Relaxed structures from a DFT study of these cases:
- an N vacancy with added H near the interface of Si3N4 on the polar faces of GaN
- an N vacancy near the interface of Si3N4 on the polar faces of GaN

They can include metastable forms and reference structures, such as a clean host or a free molecule. Learned potentials proposed many of the starting structures, and made any amorphous part.

A periodic cell (Ga75H22N145Si50, charge +2), relaxed in r2SCAN:
292
Lattice="11.4786 0 0 -0.4415 11.4701 0 -0.2932 -0.2245 23.9293" pbc="T T T"
H 7.245 10.291 0.03
N 10.161 1.233 0.447
N 0.032 6.631 0.544
N 9.183 4.406 0.691
N 1.687 0.434 0.834
N 6.994 1.966 0.797
N 3.839 2.715 0.843
N 0.762 3.57 0.836
N 6.132 4.981 0.772
N 2.169 8.859 0.833
N 10.54 9.636 0.786
N 4.302 11.094 0.788
N 3.058 5.778 0.86
N 8.305 7.355 0.934
N 5.267 8.08 0.899
N 7.419 10.402 1.017
Ga 8.736 2.5 1.257
Ga 9.234 10.971 1.32
Ga 0.407 1.68 1.359
Ga 5.693 3.17 1.413
Ga 10.951 4.875 1.424
Ga 4.751 6.264 1.418
Ga 1.787 7.032 1.365
Ga 10.135 7.843 1.353
Ga 0.844 10.185 1.385
Ga 6.532 0.274 1.451
Ga 3.37 0.903 1.459
Ga 2.585 4.089 1.466
Ga 7.846 5.561 1.468
Ga 3.918 9.338 1.495
Ga 6.999 8.613 1.567
N 0.359 1.741 3.335
N 8.799 2.505 3.272
N 10.969 4.833 3.344
N 10.108 7.846 3.316
N 9.223 10.936 3.301
N 6.536 0.195 3.404
N 3.475 0.947 3.407
N 5.656 3.26 3.372
N 2.572 4.003 3.407
N 7.878 5.549 3.388
N 4.816 6.316 3.39
N 1.694 7.09 3.352
N 3.912 9.363 3.415
N 0.817 10.123 3.361
N 7.006 8.61 3.471
Ga 1.684 0.45 3.983
Ga 10.096 1.236 3.985
Ga 7.015 1.994 3.954
Ga 3.902 2.734 4.022
Ga 0.806 3.508 3.993
Ga 9.213 4.267 3.982
Ga 6.104 5.029 4.02
Ga 3.025 5.806 3.978
Ga -0.049 6.603 4.015
Ga 8.355 7.334 4.019
Ga 2.124 8.862 4.017
Ga 10.535 9.645 3.973
Ga 7.459 10.426 4.005
Ga 5.231 8.083 4.057
Ga 4.346 11.157 4.051
N 7.012 1.983 5.928
N 9.219 4.273 5.941
N 3.022 5.803 5.947
N 10.534 9.642 5.941
N 1.692 0.455 5.96
N 10.1 1.22 5.953
N 3.904 2.74 5.976
N 0.814 3.507 5.953
N 6.119 5.03 5.968
N -0.063 6.582 5.969
N 8.348 7.341 5.968
N 5.232 8.095 5.997
N 2.134 8.873 5.971
N 7.458 10.41 5.963
N 4.346 11.158 5.999
Ga 6.562 0.206 6.586
Ga 3.449 0.963 6.611
Ga 0.386 1.728 6.612
Ga 8.767 2.484 6.57
Ga 5.675 3.235 6.576
Ga 2.582 4.021 6.59
Ga 10.988 4.786 6.578
Ga 7.888 5.55 6.56
Ga 4.783 6.298 6.584
Ga 1.718 7.085 6.586
Ga 10.107 7.875 6.597
Ga 7.008 8.622 6.571
Ga 3.897 9.371 6.602
Ga 0.816 10.15 6.609
Ga 9.222 10.91 6.595
N 8.765 2.483 8.531
N 5.669 3.223 8.534
N 11.005 4.787 8.542
N 7.885 5.56 8.518
N 4.785 6.287 8.538
N 1.723 7.087 8.539
N 7.004 8.621 8.534
N 6.553 0.191 8.556
N 3.452 0.963 8.575
N 0.399 1.723 8.595
N 2.586 4.016 8.558
N 10.112 7.9 8.57
N 3.897 9.355 8.552
N 0.827 10.148 8.593
N 9.224 10.906 8.564
Ga 9.222 4.278 9.088
Ga 6.111 5.004 9.116
Ga -0.043 6.594 9.121
Ga 8.338 7.351 9.111
Ga 5.231 8.076 9.117
Ga 10.099 1.222 9.178
Ga 6.998 1.973 9.173
Ga 3.901 2.744 9.205
Ga 0.846 3.505 9.226
Ga 3.017 5.795 9.188
Ga 2.141 8.858 9.211
Ga 7.453 10.404 9.162
Ga 4.326 11.14 9.162
Ga 1.718 0.442 9.274
Ga 10.558 9.687 9.257
N 9.225 4.305 11.025
N 10.085 1.229 11.125
N 6.113 4.964 11.073
N 3.011 5.797 11.147
N -0.05 6.629 11.064
N 8.345 7.362 11.087
N 5.245 8.037 11.07
N 7.447 10.4 11.144
N 4.29 11.09 11.108
N 7.002 1.955 11.155
N 3.897 2.751 11.172
N 0.838 3.52 11.238
N 2.155 8.829 11.184
N 1.736 0.428 11.275
N 10.573 9.748 11.322
Ga 10.978 4.849 11.618
Ga 7.856 5.53 11.571
Ga 6.971 8.62 11.633
Ga 6.486 0.152 11.707
Ga 8.788 2.532 11.677
Ga 4.8 6.243 11.7
Ga 10.131 7.92 11.658
Ga 3.941 9.285 11.734
Ga 5.667 3.201 11.767
Ga 1.695 7.05 11.801
Ga 3.51 0.962 11.854
Ga 0.364 1.705 11.852
Ga 2.609 4.045 11.918
Ga 9.143 11.001 11.859
Ga 0.953 10.114 12.004
H 0.22 1.512 13.393
N 6.118 -0.06 13.541
H 3.863 1.125 13.452
N 8.996 2.913 13.534
N 8.041 5.654 13.528
N 10.793 5.203 13.581
N 5.032 6.087 13.603
N 9.939 7.804 13.641
N 6.992 8.261 13.581
N 1.383 7.147 13.746
Si 8.347 7.282 13.692
N 2.942 4.284 13.799
N 4.092 8.666 13.751
N 9.052 -0.025 13.923
N 5.577 3.124 13.858
H -0.01 4.538 14.006
Si 9.165 4.523 14.042
N 1.587 9.811 13.966
H 6.545 3.368 14.091
H 4.299 9.612 14.112
Si -0.231 6.823 14.191
Si 5.505 7.581 14.215
H 0.444 2.643 14.445
Si 4.553 4.631 14.351
Si 5.577 1.291 14.54
Si 2.421 8.343 14.474
H 9.345 10.945 14.473
Si 6.984 11.168 14.606
Si 8.851 1.684 14.698
N 0.543 3.393 15.139
N 7.261 1.362 15.241
Si 2.171 3.891 15.263
Si 0.903 10.578 15.264
N 1.524 0.78 15.526
N 9.235 4.365 15.712
N 10.677 10.616 15.706
N 3.361 2.724 15.841
N 4.673 0.431 15.899
N 10.094 1.821 15.918
N 5.809 7.624 15.921
N 6.672 10.156 15.926
N -0.379 6.943 16.041
N 4.689 4.831 16.08
Si 10.607 3.442 16.16
H 0.336 7.668 16.221
N 2.86 8.015 16.155
Si -0.102 0.789 16.297
Si 3.033 1.16 16.286
H 9.018 5.111 16.36
N 1.918 5.253 16.404
Si 7.152 8.592 16.474
Si 4.445 7.904 16.907
N 1.295 9.951 16.892
Si 5.31 10.853 16.92
Si 4.528 3.336 16.979
Si 9.573 7.74 16.967
H 6.414 2.057 17.056
Si 3.436 5.395 17.202
Si 0.495 5.672 17.24
Si -0.338 10.206 17.339
N 4.293 9.553 17.52
N 11.034 4.208 17.607
Si 2.557 9.142 17.618
N 5.687 2.353 17.711
N 2.607 1.339 17.93
H 6.763 6.031 17.861
N -0.125 0.319 18.023
N 9.327 6.454 18.049
N 10.299 8.942 17.985
N 4.077 6.69 18.099
N 6.862 0.117 18.172
N 3.477 3.997 18.186
N 7.104 8.766 18.183
H 2.094 0.591 18.369
N 0.582 6.758 18.576
H 8.723 2.122 18.684
Si 7.878 5.974 18.818
Si 2.667 2.723 18.939
Si 7.376 10.372 18.911
N 9.64 2.198 19.117
Si 10.035 3.874 19.078
Si 5.902 1.272 19.152
N 8.342 4.418 19.336
N 2.108 8.842 19.341
Si 10.37 0.69 19.444
Si 10.532 6.526 19.352
N 8.977 10.686 19.529
Si 10.097 9.315 19.703
Si 4.277 6.269 19.834
Si 6.499 8.123 19.758
N 4.969 -0.072 19.944
N 1.282 3.025 19.953
Si 1.594 7.267 19.96
N 3.809 2.297 20.119
N 10.914 4.991 20.052
N 5.421 4.894 20.162
N 2.55 5.854 20.251
N 7.486 6.847 20.268
N 9.875 7.768 20.31
N 4.887 7.92 20.278
N 6.635 9.756 20.331
N 6.394 2.465 20.367
N 2.139 0.317 20.504
Si 7.11 4.022 20.455
Si 1.115 4.649 20.614
N -0.029 9.887 20.632
Si 1.722 10.063 20.599
Si 3.774 0.736 20.801
Si 4.888 3.364 20.764
Si 4.774 9.74 20.818
N 10.991 0.935 21.144
Si 1.13 1.597 21.061
H -0.374 10.715 21.139
Si 8.688 7.362 21.491
H 0.165 8.237 21.534
N 0.694 7.365 21.558
N 3.136 9.877 21.683
Si 7.256 10.102 21.937
N 8.358 0.289 22.155
N 7.361 4.295 22.18
N 0.761 4.827 22.312
N 8.207 8.75 22.316
N 4.514 3.638 22.417
N 9.543 6.022 22.364
N 5.524 10.149 22.412
H 7.562 0.826 22.523
N 4.077 0.94 22.473
Si 9.799 1.258 22.52
N 1.678 2.307 22.534
N 10.118 3.033 22.517
H 5.498 6.117 22.564
Si -0.168 6.236 22.66
Si 8.966 4.39 22.849
Si 0.379 3.351 23.047
Si 5.784 4.721 22.956
Si 4.049 10.832 22.974
Si 3.428 2.406 23.055
H 1.936 8.633 23.74
H 10.178 9.397 23.694
H 5.013 7.908 23.808
H 7.953 7.278 23.853

A periodic cell (Ga75H22N145Si50, charge +2), relaxed in r2SCAN:
292
Lattice="11.4786 0 0 -0.4415 11.4701 0 -0.2932 -0.2245 23.9293" pbc="T T T"
H 7.261 10.287 0.025
N 10.163 1.229 0.443
N 0.036 6.629 0.543
N 9.187 4.403 0.687
N 1.69 0.431 0.838
N 6.996 1.963 0.797
N 3.843 2.711 0.839
N 0.766 3.566 0.836
N 6.135 4.978 0.768
N 2.172 8.855 0.834
N 10.543 9.634 0.787
N 4.306 11.089 0.781
N 3.061 5.774 0.864
N 8.308 7.353 0.933
N 5.269 8.077 0.899
N 7.423 10.399 1.015
Ga 8.74 2.497 1.253
Ga 9.237 10.969 1.32
Ga 6.535 0.27 1.447
Ga 0.408 1.677 1.358
Ga 5.696 3.167 1.411
Ga 10.954 4.872 1.421
Ga 4.755 6.26 1.416
Ga 1.789 7.028 1.365
Ga 10.138 7.839 1.351
Ga 0.846 10.182 1.387
Ga 3.375 0.899 1.456
Ga 2.588 4.084 1.465
Ga 7.849 5.558 1.464
Ga 3.921 9.336 1.494
Ga 7.002 8.611 1.566
N 0.361 1.74 3.338
N 8.801 2.502 3.272
N 10.972 4.831 3.342
N 10.11 7.845 3.316
N 9.225 10.935 3.302
N 6.538 0.193 3.403
N 3.478 0.945 3.407
N 5.658 3.257 3.372
N 2.574 4 3.409
N 7.88 5.547 3.386
N 4.818 6.315 3.39
N 1.697 7.088 3.354
N 3.914 9.362 3.416
N 0.82 10.122 3.364
N 7.007 8.61 3.472
Ga 1.686 0.449 3.984
Ga 10.097 1.235 3.987
Ga 7.017 1.993 3.954
Ga 3.904 2.732 4.024
Ga 0.807 3.507 3.994
Ga 9.216 4.264 3.979
Ga 6.106 5.026 4.017
Ga 3.027 5.804 3.978
Ga -0.047 6.6 4.013
Ga 8.357 7.333 4.017
Ga 2.126 8.86 4.019
Ga 10.537 9.645 3.972
Ga 7.461 10.425 4.005
Ga 5.233 8.081 4.057
Ga 4.348 11.156 4.053
N 7.013 1.984 5.932
N 9.222 4.272 5.938
N 10.536 9.645 5.941
N 1.694 0.455 5.965
N 10.1 1.221 5.958
N 3.905 2.74 5.981
N 0.813 3.508 5.957
N 6.119 5.028 5.966
N 3.023 5.802 5.95
N -0.061 6.581 5.967
N 8.349 7.342 5.967
N 5.231 8.094 6.001
N 2.134 8.873 5.975
N 7.46 10.411 5.966
N 4.348 11.158 6.004
Ga 6.564 0.207 6.588
Ga 3.451 0.963 6.616
Ga 0.387 1.73 6.616
Ga 8.769 2.488 6.576
Ga 5.677 3.237 6.58
Ga 2.581 4.02 6.592
Ga 10.987 4.787 6.584
Ga 7.889 5.547 6.553
Ga 4.784 6.294 6.585
Ga 1.716 7.084 6.588
Ga 10.111 7.876 6.593
Ga 7.009 8.622 6.571
Ga 3.896 9.372 6.604
Ga 0.815 10.151 6.615
Ga 9.224 10.91 6.598
N 8.766 2.491 8.539
N 5.671 3.228 8.543
N 11 4.792 8.55
N 7.885 5.558 8.504
N 4.786 6.282 8.544
N 1.719 7.088 8.542
N 7.003 8.622 8.539
N 6.554 0.192 8.564
N 3.454 0.963 8.585
N 0.4 1.725 8.602
N 2.582 4.015 8.562
N 10.117 7.905 8.559
N 3.894 9.358 8.557
N 0.824 10.151 8.602
N 9.225 10.908 8.572
Ga 9.216 4.29 9.108
Ga 6.125 5.009 9.126
Ga -0.048 6.6 9.135
Ga 8.35 7.342 9.091
Ga 5.224 8.073 9.106
Ga 10.098 1.227 9.184
Ga 7.001 1.976 9.178
Ga 3.902 2.748 9.205
Ga 0.839 3.511 9.233
Ga 3.01 5.795 9.188
Ga 2.136 8.858 9.216
Ga 7.456 10.407 9.161
Ga 4.328 11.141 9.168
Ga 1.716 0.445 9.281
Ga 10.555 9.682 9.27
N 9.209 4.332 11.047
N 8.359 7.355 11.045
N 10.079 1.24 11.131
N 6.135 4.975 11.091
N 2.999 5.799 11.146
N -0.064 6.643 11.075
N 5.24 8.031 11.07
N 4.297 11.089 11.124
N 7.004 1.953 11.158
N 3.901 2.756 11.178
N 0.828 3.528 11.243
N 2.152 8.83 11.187
N 7.449 10.386 11.163
N 1.739 0.433 11.293
N 10.567 9.745 11.337
Ga 6.996 8.576 11.536
Ga 10.968 4.865 11.643
Ga 7.866 5.581 11.64
Ga 6.497 0.153 11.719
Ga 8.785 2.551 11.684
Ga 4.789 6.231 11.679
Ga 10.104 7.914 11.714
Ga 3.934 9.28 11.732
Ga 3.518 0.968 11.834
Ga 5.677 3.209 11.766
Ga 1.678 7.051 11.817
Ga 0.359 1.716 11.862
Ga 2.598 4.048 11.919
Ga 9.149 11.011 11.865
Ga 0.948 10.109 12.015
H 0.201 1.521 13.398
H 3.957 1.158 13.474
N 8.965 2.959 13.533
N 6.145 -0.049 13.557
N 10.774 5.23 13.586
N 8.039 5.743 13.617
N 5.028 6.056 13.585
N 6.968 8.23 13.57
N 9.962 7.854 13.684
N 5.576 3.131 13.843
N 2.938 4.269 13.795
N 1.383 7.138 13.751
N 4.069 8.652 13.755
N 9.041 0.025 13.946
H 6.974 9.179 13.937
H -0.033 4.56 14.011
Si 8.417 7.319 14.049
N 1.59 9.816 13.964
H 6.541 3.363 14.098
Si 9.157 4.561 14.073
H 4.278 9.588 14.138
Si 5.405 7.529 14.239
Si 4.546 4.601 14.35
Si -0.22 6.842 14.282
H 0.429 2.664 14.439
Si 5.498 1.297 14.508
Si 2.381 8.335 14.496
H 9.344 11.012 14.498
Si 8.837 1.757 14.721
Si 6.988 11.286 14.663
N 0.534 3.41 15.134
N 7.235 1.431 15.271
Si 2.162 3.898 15.264
Si 0.903 10.593 15.255
N 1.516 0.8 15.503
N 9.191 4.322 15.736
N 10.678 10.626 15.688
N 3.367 2.721 15.833
N 4.65 0.414 15.891
N 10.095 1.836 15.92
N 5.77 7.629 15.913
N 6.67 10.146 15.884
N -0.441 6.816 16.016
N 4.695 4.825 16.073
Si 10.609 3.458 16.174
N 2.851 8.024 16.164
Si -0.105 0.797 16.287
Si 3.017 1.161 16.285
H 9.017 5.089 16.373
N 1.928 5.261 16.389
Si 7.128 8.575 16.464
Si 9.784 7.626 16.936
Si 4.42 7.905 16.925
N 1.313 10.006 16.89
Si 5.285 10.845 16.913
H 6.408 2.049 17.038
Si 4.531 3.331 16.978
Si 3.432 5.387 17.197
Si 0.48 5.749 17.166
Si -0.333 10.202 17.314
N 4.289 9.549 17.529
N 11.052 4.223 17.606
Si 2.537 9.148 17.61
N 5.684 2.338 17.702
H 6.78 6.031 17.849
N 2.591 1.345 17.925
N 10.302 8.929 17.946
N -0.132 0.314 18.007
N 6.858 0.099 18.147
N 9.344 6.445 18.063
N 4.081 6.677 18.097
N 3.479 3.992 18.181
N 7.119 8.75 18.158
H 2.071 0.597 18.359
N 0.58 6.759 18.579
H 8.735 2.128 18.665
Si 7.893 5.971 18.81
Si 2.665 2.724 18.938
Si 7.383 10.362 18.889
Si 5.905 1.264 19.139
N 9.648 2.198 19.109
Si 10.054 3.876 19.059
N 8.35 4.414 19.33
N 2.114 8.84 19.33
Si 10.373 0.686 19.43
Si 10.547 6.51 19.369
N 8.982 10.676 19.504
Si 6.504 8.111 19.749
Si 10.1 9.302 19.671
Si 4.278 6.258 19.832
N 4.974 -0.076 19.933
Si 1.595 7.263 19.945
N 1.288 3.021 19.957
N 3.815 2.292 20.11
N 10.918 4.978 20.065
N 5.427 4.886 20.157
N 2.555 5.852 20.25
N 7.492 6.842 20.26
N 9.879 7.766 20.306
N 4.892 7.913 20.266
N 6.64 9.748 20.309
N 6.402 2.456 20.356
Si 7.119 4.014 20.445
N 2.143 0.313 20.5
Si 1.119 4.646 20.612
N -0.027 9.884 20.597
Si 1.723 10.059 20.585
Si 3.778 0.732 20.793
Si 4.896 3.355 20.757
Si 4.774 9.734 20.804
N 10.992 0.928 21.135
Si 1.132 1.592 21.058
H -0.378 10.708 21.108
Si 8.693 7.361 21.485
H 0.161 8.23 21.522
N 0.695 7.362 21.551
N 3.139 9.872 21.671
Si 7.258 10.097 21.921
N 8.362 0.283 22.143
N 7.367 4.287 22.174
N 0.769 4.825 22.315
N 8.204 8.746 22.311
N 4.521 3.629 22.411
N 9.547 6.021 22.362
N 5.528 10.144 22.395
H 7.563 0.824 22.499
N 4.082 0.934 22.466
Si 9.803 1.254 22.511
N 1.68 2.299 22.534
N 10.124 3.028 22.516
H 5.503 6.11 22.56
Si -0.162 6.233 22.657
Si 8.971 4.386 22.843
Si 3.432 2.399 23.05
Si 0.384 3.347 23.045
Si 5.789 4.714 22.95
Si 4.053 10.825 22.964
H 1.937 8.631 23.741
H 10.183 9.397 23.695
H 5.016 7.905 23.808
H 7.956 7.276 23.852

A periodic cell (Ga75H22N145Si50, charge +1, net moment 1 μB), relaxed in r2SCAN:
292
Lattice="11.4786 0 0 -0.4415 11.4701 0 -0.2932 -0.2245 23.9293" pbc="T T T"
H 7.261 10.295 0.01
N 10.166 1.226 0.443
N 0.04 6.622 0.547
N 9.19 4.398 0.686
N 1.691 0.427 0.835
N 7.001 1.962 0.794
N 3.851 2.708 0.83
N 0.771 3.558 0.836
N 6.141 4.977 0.759
N 2.171 8.852 0.829
N 10.543 9.63 0.782
N 4.319 11.082 0.766
N 3.062 5.771 0.864
N 8.31 7.351 0.926
N 5.27 8.073 0.888
N 7.424 10.398 1.001
Ga 8.744 2.495 1.25
Ga 10.14 7.835 1.346
Ga 9.237 10.967 1.313
Ga 6.539 0.269 1.441
Ga 3.381 0.895 1.441
Ga 0.409 1.673 1.358
Ga 5.7 3.168 1.403
Ga 10.957 4.867 1.418
Ga 4.758 6.257 1.408
Ga 1.79 7.024 1.365
Ga 0.845 10.178 1.381
Ga 2.592 4.078 1.459
Ga 7.853 5.556 1.459
Ga 3.922 9.334 1.483
Ga 7.003 8.612 1.553
N 0.354 1.739 3.336
N 8.795 2.504 3.27
N 10.966 4.83 3.34
N 10.103 7.845 3.311
N 9.218 10.936 3.296
N 6.532 0.195 3.396
N 3.472 0.946 3.395
N 5.652 3.259 3.365
N 2.568 3.999 3.404
N 7.873 5.548 3.38
N 4.812 6.315 3.382
N 1.689 7.088 3.351
N 3.906 9.363 3.405
N 0.811 10.122 3.358
N 7 8.611 3.46
Ga 1.68 0.449 3.979
Ga 10.089 1.236 3.987
Ga 7.01 1.995 3.951
Ga 3.898 2.732 4.019
Ga 0.8 3.508 3.993
Ga 9.209 4.267 3.979
Ga 6.099 5.029 4.014
Ga 3.02 5.805 3.976
Ga -0.056 6.601 4.014
Ga 8.348 7.334 4.012
Ga 5.225 8.082 4.049
Ga 2.117 8.861 4.014
Ga 10.527 9.646 3.97
Ga 7.453 10.426 4
Ga 4.341 11.156 4.045
N 6.997 1.99 5.927
N 9.205 4.278 5.936
N 3.007 5.807 5.946
N 10.517 9.648 5.937
N 1.676 0.459 5.958
N 10.083 1.226 5.956
N 3.89 2.745 5.974
N 0.796 3.514 5.954
N 6.104 5.034 5.96
N -0.079 6.585 5.966
N 8.332 7.346 5.96
N 5.214 8.098 5.988
N 2.115 8.876 5.969
N 7.444 10.416 5.958
N 4.331 11.162 5.992
Ga 6.547 0.212 6.585
Ga 3.434 0.968 6.61
Ga 0.369 1.735 6.616
Ga 8.751 2.495 6.578
Ga 5.661 3.244 6.582
Ga 2.564 4.025 6.592
Ga 10.968 4.792 6.59
Ga 7.872 5.554 6.557
Ga 4.769 6.3 6.587
Ga 1.698 7.087 6.59
Ga 10.091 7.88 6.596
Ga 6.991 8.627 6.567
Ga 3.88 9.375 6.598
Ga 0.796 10.155 6.613
Ga 9.206 10.915 6.601
N 8.741 2.505 8.537
N 5.648 3.24 8.539
N 7.86 5.57 8.503
N 4.763 6.289 8.539
N 1.69 7.094 8.542
N 6.975 8.63 8.52
N 3.866 9.364 8.543
N 6.528 0.201 8.552
N 3.426 0.972 8.571
N 0.372 1.735 8.597
N 2.556 4.023 8.557
N 10.973 4.8 8.555
N 10.088 7.911 8.561
N 0.794 10.156 8.598
N 9.2 10.917 8.572
Ga 9.184 4.305 9.124
Ga 6.103 5.02 9.142
Ga -0.078 6.609 9.143
Ga 8.311 7.357 9.108
Ga 5.203 8.085 9.115
Ga 10.069 1.24 9.186
Ga 6.975 1.985 9.178
Ga 3.878 2.755 9.206
Ga 0.815 3.52 9.238
Ga 2.988 5.803 9.19
Ga 2.112 8.866 9.214
Ga 7.423 10.407 9.166
Ga 4.298 11.148 9.16
Ga 1.69 0.453 9.276
Ga 10.525 9.688 9.273
N 8.315 7.381 11.043
N 10.043 1.26 11.13
N 9.171 4.352 11.06
N 6.11 4.99 11.101
N 2.965 5.808 11.143
N -0.105 6.654 11.089
N 5.202 8.048 11.052
N 7.409 10.403 11.138
N 4.253 11.1 11.101
N 6.974 1.967 11.152
N 3.87 2.763 11.166
N 0.799 3.539 11.248
N 2.112 8.839 11.181
N 1.696 0.439 11.269
N 10.523 9.743 11.364
Ga 6.949 8.602 11.648
Ga 6.452 0.161 11.697
Ga 8.747 2.574 11.698
Ga 10.933 4.871 11.651
Ga 7.831 5.622 11.694
Ga 4.761 6.254 11.687
Ga 10.04 7.909 11.701
Ga 3.902 9.291 11.729
Ga 5.643 3.218 11.766
Ga 1.648 7.061 11.818
Ga 9.095 11.027 11.848
Ga 3.474 0.973 11.855
Ga 0.328 1.72 11.856
Ga 2.579 4.055 11.922
Ga 0.917 10.123 12.007
H 3.78 1.115 13.443
H 0.176 1.517 13.392
N 6.098 -0.024 13.53
N 6.879 8.292 13.526
N 8.929 2.967 13.558
N 10.744 5.247 13.599
N 8.058 5.786 13.629
N 4.969 6.098 13.584
N 4.003 8.688 13.736
N 5.562 3.125 13.848
N 2.93 4.263 13.794
N 1.357 7.143 13.753
N 9.89 7.868 13.766
N 9.029 0.003 13.914
H -0.057 4.572 14.02
N 1.517 9.808 13.973
H 6.534 3.366 14.076
Si 9.118 4.58 14.102
H 10.1 8.814 14.102
H 4.224 9.625 14.111
Si 8.163 7.391 14.226
Si 5.41 7.614 14.177
Si 4.539 4.634 14.344
Si -0.204 6.791 14.343
H 0.417 2.673 14.431
Si 2.358 8.347 14.504
H 9.324 11.006 14.48
Si 5.568 1.303 14.555
Si 6.958 11.168 14.595
Si 8.818 1.719 14.71
N 0.522 3.423 15.12
N 7.24 1.359 15.259
Si 2.164 3.883 15.264
Si 0.907 10.617 15.278
N 1.495 0.825 15.505
N 10.685 10.604 15.741
N 3.365 2.712 15.837
N 9.193 4.343 15.766
N 4.661 0.415 15.892
N 10.082 1.829 15.908
N 5.697 7.625 15.876
N 6.656 10.124 15.885
N 4.711 4.81 16.07
N -0.376 6.803 16.059
Si 10.603 3.455 16.174
N 2.812 8.045 16.178
Si -0.12 0.799 16.301
Si 3.02 1.152 16.285
Si 7.146 8.5 16.331
H 9.076 5.135 16.387
N 1.953 5.236 16.395
Si 4.401 7.906 16.903
N 1.376 10.094 16.914
Si 5.321 10.819 16.901
H 6.432 2.035 17.03
Si 4.545 3.316 16.968
Si 9.882 7.712 17
Si 3.458 5.374 17.193
Si 0.514 5.724 17.187
Si -0.264 10.235 17.38
N 4.298 9.545 17.538
N 11.074 4.195 17.614
Si 2.554 9.168 17.623
N 5.71 2.329 17.693
H 6.845 6.038 17.818
N 2.619 1.342 17.93
N -0.111 0.352 18.028
N 6.899 0.087 18.141
N 9.419 6.471 18.088
N 4.08 6.676 18.09
N 7.159 8.719 18.085
N 10.511 8.931 18.085
N 3.511 3.985 18.185
H 2.138 0.583 18.387
N 0.638 6.709 18.612
H 8.726 2.132 18.713
Si 7.954 5.991 18.788
Si 7.432 10.324 18.839
Si 2.688 2.722 18.936
Si 5.952 1.249 19.125
N 9.647 2.196 19.136
Si 10.072 3.872 19.064
N 8.375 4.423 19.316
N 2.111 8.847 19.347
Si 10.38 0.687 19.445
Si 10.589 6.506 19.394
N 9.022 10.658 19.514
Si 6.534 8.102 19.684
Si 10.176 9.308 19.749
Si 4.303 6.257 19.819
N 5.006 -0.075 19.927
N 1.31 3.017 19.958
Si 1.635 7.251 19.96
N 3.826 2.295 20.121
N 10.939 4.962 20.082
N 5.454 4.886 20.151
N 7.523 6.846 20.24
N 4.924 7.91 20.243
N 6.427 2.46 20.339
N 2.599 5.845 20.279
N 9.928 7.76 20.348
N 6.676 9.73 20.27
Si 7.136 4.03 20.423
N 2.171 0.308 20.499
Si 1.143 4.639 20.618
Si 1.75 10.055 20.618
Si 4.922 3.352 20.746
N 0.011 9.878 20.739
Si 3.807 0.733 20.782
Si 4.814 9.724 20.779
N 11.014 0.932 21.143
Si 1.157 1.588 21.053
H -0.329 10.707 21.24
Si 8.71 7.355 21.48
N 0.737 7.343 21.575
H 0.22 8.224 21.558
N 3.178 9.863 21.673
Si 7.288 10.085 21.887
N 8.387 0.276 22.129
N 7.382 4.288 22.163
N 0.789 4.814 22.324
N 8.224 8.74 22.31
N 4.543 3.624 22.404
N 9.56 6.011 22.368
N 5.566 10.144 22.371
H 7.582 0.81 22.48
N 4.107 0.929 22.459
Si 9.818 1.253 22.505
N 1.698 2.291 22.535
N 10.136 3.024 22.521
H 5.517 6.111 22.553
Si -0.146 6.222 22.657
Si 8.982 4.382 22.839
Si 5.806 4.713 22.938
Si 4.087 10.818 22.946
Si 3.452 2.395 23.038
Si 0.397 3.337 23.044
H 1.933 8.622 23.736
H 10.179 9.389 23.689
H 7.961 7.276 23.844
H 5.016 7.9 23.798
